Computed values

V_Si near the interface of SiO₂ on the 4H polytype of SiC, (11̄00) face, on the 4H-SiC side, 3.7 Å from interface 1, site with 4 C nearest neighbors
functional: TASK
remark: one site in one model; a metastable level in HSE06; the defect moves or rebonds away from this site; the same calculation in HSE06 missed its lab check
Et − Ev (+1/-1), 4H-SiC: 1.32 eV